First-principles data

## Ag2CuF6 [P2_1/c]
r²SCAN+U results
largest spin magnetic moment in an atom-centered sphere: 0.79 Bohr magnetons
stabilization energy of the best altermagnetic state over the best competing magnetic state: -2.5 meV per magnetic atom

## YCrAl11 [C2/m]
DFT-r2SCAN results
largest spin magnetic moment in an atom-centered sphere: 2.12 Bohr magnetons

## NiPa2O6 [Pnnm]
r²SCAN+U results
largest spin magnetic moment in an atom-centered sphere: 1.69 Bohr magnetons
stabilization energy of the best altermagnetic state over the best competing magnetic state: -0.4 meV per magnetic atom

## K2SrU2O7 [I4/mmm]
r²SCAN+U results
largest spin magnetic moment in an atom-centered sphere: 0.85 Bohr magnetons